Simulation summary

## Zr2Fe2Al in Immm, -1.5% uniaxial strain along [100]
HSE12 results
calculated energy band gap: 0.00 eV

## ScGa2AlN4 in Cmmm, +1% biaxial strain in the (010) plane
DFT-HSE06 results
calculated energy band gap: 1.65 eV

## orthorhombic KNbO3, +1.6% biaxial strain in the (010) plane, other dimensions held
DFT (LDA) results
calculated energy band gap: 2.08 eV

## Fr5CuO2Po in P4/mmm
DFT-HSE06 results
calculated energy band gap: 1.30 eV